Calculated properties

According to r²SCAN, SrZrTeO6 (P312) has a density of 4.99 g/cm³, an energy above competing phases of 25 meV/atom and a cohesive energy of 5.51 eV/atom.

According to r²SCAN+U, K6Mn2Mo5O20 (P1) has a density of 3.25 g/cm³ and an energy above competing phases of 45 meV/atom.

According to r²SCAN, Rb2LiWBr6 (R3m) has a density of 4.48 g/cm³, an energy above competing phases of 49 meV/atom and a cohesive energy of 3.26 eV/atom.

At the r²SCAN+U level, Lu4V3ReO14 (R-3m) shows a density of 8.46 g/cm³.

At the PBE level, Ti6RhIn (Pm-3) shows a density of 6.20 g/cm³, an energy above competing phases of 53 meV/atom, a cohesive energy of 5.21 eV/atom and a states at Fermi level of 1.51 per eV per atom.

According to r²SCAN+rVV10, TaFeBi (F-43m) (no spin) has a density of 13.60 g/cm³ and a cohesive energy of 5.03 eV/atom.

According to r²SCAN, LaPd2In (P6_3/mmc) has a density of 8.76 g/cm³, an energy above competing phases of -21 meV/atom, a cohesive energy of 4.48 eV/atom and a states at Fermi level of 0.49 per eV per atom.

At the r²SCAN level, Be5Al (F-43m) shows a density of 2.16 g/cm³, an energy above competing phases of 85 meV/atom, a cohesive energy of 3.68 eV/atom and a states at Fermi level of 0.19 per eV per atom.